compound; space group; theory; remark; result
GaAg2Ca2; C2/m, no. 12; r2SCAN; -; "average Bader volume of Ca 15.8 Å3; average Bader volume of Ag 32.8 Å3; average Bader volume of Ga 24.2 Å3"
Nb2Zr; P63/mmc, no. 194; r2SCAN; -; g(E_F) 1.36 per eV per atom
MoCu2Se4; I-42m, no. 121; r2SCAN+rVV10 shifted to the HSE06 gap; -; "computed offset of the absorption onset above the band gap 0.29 eV; direct absorption edge (α = 10 μm⁻¹) 2.14 eV; direct contribution to the absorption coefficient at 589 nm 4.6 per μm; ideal solar conversion efficiency of a 0.5 micron thick PV cell without phonon-assisted absorption 21.1 %"
Al2Ga2La; P4/nmm, no. 129; r2SCAN; -; "Ga–Al nearest-neighbor distance 2.52 Å; La–Al nearest-neighbor distance 3.36 Å"
PdTe2Se2; C2/m, no. 12; r2SCAN+rVV10; -; "elastic tensor component C44 15.1 GPa; elastic tensor component C55 5.0 GPa; elastic tensor component C66 14.6 GPa; elastic tensor component C15 1.9 GPa; elastic tensor component C25 0.8 GPa; elastic tensor component C35 0.0 GPa"
Mo2Sb2O11; R-3m; r2SCAN+rVV10; -; heat of formation -1.74 eV/atom
TcThAsN; P4/nmm, no. 129; r2SCAN; -; "interband contribution to ε_2 at 0.5 eV 13; interband contribution to ε_2 at 0.75 eV 8.9; interband contribution to ε_2 at 1 eV 7.5; interband contribution to ε_2 at 1.25 eV 7.6; interband contribution to ε_2 at 1.5 eV 7.2; interband contribution to ε_2 at 2 eV 15"
ZnNd2BaO5; I4/mcm, no. 140; r2SCAN; -; "5p-projected electron count per Ba site in the occupied bands 5.9; mean energy of the filled barium 5p states measured from the valence band edge -11.07 eV; 5d-projected electron count per Nd site in the occupied bands 1.3; mean energy of the filled neodymium 5d states measured from the valence band edge -2.40 eV; 3d-projected electron count per Zn site in the occupied bands 9.9; mean energy of the filled zinc 3d states measured from the valence band edge -4.98 eV"
La8IrPd2; C2/m; r2SCAN; -; "La–Ir nearest-neighbor distance 2.81 Å; La–Pd nearest-neighbor distance 3.02 Å"
La2Pd3AuSi4; P-4m2; r2SCAN; -; "5d-projected electron count per La site in the occupied bands 2.3; normalized first moment of the occupied La 5d projected density of states about E_F -2.63 eV; 4f-projected electron count per La site in the occupied bands 0.2; normalized first moment of the occupied La 4f projected density of states about E_F -2.08 eV; 4d-projected electron count per Pd site in the occupied bands 9.2; normalized first moment of the occupied Pd 4d projected density of states about E_F -3.99 eV"
V12RhGe3; Pmmm; r2SCAN; -; computed band gap 0.00 eV
C22H24Eu2O16; P-1, no. 2; r2SCAN+rVV10; -; "elastic tensor component C24 1.5 GPa; elastic tensor component C25 -2.5 GPa; elastic tensor component C26 4.6 GPa; elastic tensor component C34 14.2 GPa; elastic tensor component C35 -5.5 GPa; elastic tensor component C36 -2.8 GPa"
TbMoO4Cl; C2/m; r2SCAN; 4f levels left out; "first-order pressure coefficient of the electronic gap 4.9 meV/GPa; computed slope of E_g versus the natural logarithm of volume -0.39 eV; computed a_V (lowest direct gap) -1.05 eV; inverse volume compressibility 79.4 GPa"
monoclinic K2TeBr6; P21/c, no. 14; r2SCAN shifted to the HSE06 gap + SOC; -; "computed offset of the absorption onset above the band gap 0.18 eV; direct absorption edge (α = 10 μm⁻¹) 2.94 eV; direct contribution to the absorption coefficient at 589 nm 0.00 per μm; ideal solar conversion efficiency of a 0.5 micron thick PV cell without phonon-assisted absorption 7.2 %"
CoVHf; Imma, no. 74; r2SCAN; -; "interband contribution to ε_2 at 0.5 eV 62; interband contribution to ε_2 at 0.75 eV 46; interband contribution to ε_2 at 1 eV 45; interband contribution to ε_2 at 1.25 eV 45; interband contribution to ε_2 at 1.5 eV 38; interband contribution to ε_2 at 2 eV 29"
Ag8Si; I4/mmm, no. 139; r2SCAN; -; "interband contribution to ε_2 at 0.5 eV 113; interband contribution to ε_2 at 0.75 eV 82; interband contribution to ε_2 at 1 eV 48; interband contribution to ε_2 at 1.25 eV 24; interband contribution to ε_2 at 1.5 eV 15; interband contribution to ε_2 at 2 eV 8.2"